Computed values

orthorhombic Mg3Mn2O8 (Cmce) by r2SCAN+U and HSE06 -> strongest infrared line wavenumber 789 cm-1, infrared intensity IIR of the strongest IR-active phonon 1543 km/mol, combined IR intensity of all vibrational modes 9814 km/mol, largest ωLO among the polar modes 916 cm-1
triclinic AgScCr2O8·2H2O (P-1) by r²SCAN -> strongest infrared line wavenumber 3464 cm-1, infrared intensity IIR of the strongest IR-active phonon 6327 km/mol, combined IR intensity of all vibrational modes 20859 km/mol, largest ωLO among the polar modes 3527 cm-1
monoclinic InAlCrF6 (C2) by r2SCAN+U and HSE06 -> strongest infrared line wavenumber 581 cm-1, infrared intensity IIR of the strongest IR-active phonon 510 km/mol, combined IR intensity of all vibrational modes 2735 km/mol, largest ωLO among the polar modes 658 cm-1
triclinic SrZr(PO4)2 (P-1) by r²SCAN -> strongest infrared line wavenumber 966 cm-1, infrared intensity IIR of the strongest IR-active phonon 1509 km/mol, combined IR intensity of all vibrational modes 10448 km/mol, largest ωLO among the polar modes 1218 cm-1
tetragonal Ca2TeF2 (I4/mmm) by r²SCAN -> strongest infrared line wavenumber 254 cm-1, infrared intensity IIR of the strongest IR-active phonon 906 km/mol, combined IR intensity of all vibrational modes 1832 km/mol, largest ωLO among the polar modes 419 cm-1
monoclinic potassium pyruvate (P2_1/c) by r2SCAN+rVV10 and r2SCAN -> strongest infrared line wavenumber 1635 cm-1, infrared intensity IIR of the strongest IR-active phonon 855 km/mol, combined IR intensity of all vibrational modes 2117 km/mol, largest ωLO among the polar modes 3134 cm-1
monoclinic LiBa2GaS4 (P2_1/m) by r2SCAN+rVV10 and r2SCAN -> strongest infrared line wavenumber 362 cm-1, infrared intensity IIR of the strongest IR-active phonon 479 km/mol, combined IR intensity of all vibrational modes 3003 km/mol, largest ωLO among the polar modes 448 cm-1
RbMnBr3 (P63cm) by r2SCAN+U+rVV10 and HSE06 -> strongest infrared line wavenumber 191 cm-1, infrared intensity IIR of the strongest IR-active phonon 190 km/mol, combined IR intensity of all vibrational modes 480 km/mol, largest ωLO among the polar modes 218 cm-1
SiTe2 (P21/c) by r2SCAN+rVV10 and r2SCAN -> strongest infrared line wavenumber 331 cm-1, infrared intensity IIR of the strongest IR-active phonon 234 km/mol, combined IR intensity of all vibrational modes 636 km/mol, largest ωLO among the polar modes 402 cm-1
tetragonal Ag5AuF8 (I-4) by r²SCAN -> strongest infrared line wavenumber 529 cm-1, infrared intensity IIR of the strongest IR-active phonon 620 km/mol, combined IR intensity of all vibrational modes 2090 km/mol, largest ωLO among the polar modes 544 cm-1
tetragonal BaAl4As2O12 (I4/m) by r²SCAN -> strongest infrared line wavenumber 525 cm-1, infrared intensity IIR of the strongest IR-active phonon 4255 km/mol, combined IR intensity of all vibrational modes 14504 km/mol, largest ωLO among the polar modes 869 cm-1
orthorhombic MgP6N12H4 (Cmce) by r²SCAN -> strongest infrared line wavenumber 1061 cm-1, infrared intensity IIR of the strongest IR-active phonon 3398 km/mol, combined IR intensity of all vibrational modes 27163 km/mol, largest ωLO among the polar modes 3394 cm-1
monoclinic MgSb2Se4 (C2/m) by r2SCAN+rVV10 and r2SCAN -> strongest infrared line wavenumber 132 cm-1, infrared intensity IIR of the strongest IR-active phonon 656 km/mol, combined IR intensity of all vibrational modes 2697 km/mol, largest ωLO among the polar modes 279 cm-1
spinel CdRh2O4 by r²SCAN -> strongest infrared line wavenumber 519 cm-1, infrared intensity IIR of the strongest IR-active phonon 2810 km/mol, combined IR intensity of all vibrational modes 3458 km/mol, largest ωLO among the polar modes 622 cm-1
orthorhombic iron thiogermanate (Pnma) by r2SCAN and HSE06 -> strongest infrared line wavenumber 371 cm-1, infrared intensity IIR of the strongest IR-active phonon 300 km/mol, combined IR intensity of all vibrational modes 2110 km/mol, largest ωLO among the polar modes 430 cm-1
rhombohedral Al3O3(PO4) (R3m) by r²SCAN -> strongest infrared line wavenumber 1193 cm-1, infrared intensity IIR of the strongest IR-active phonon 1843 km/mol, combined IR intensity of all vibrational modes 8836 km/mol, largest ωLO among the polar modes 1275 cm-1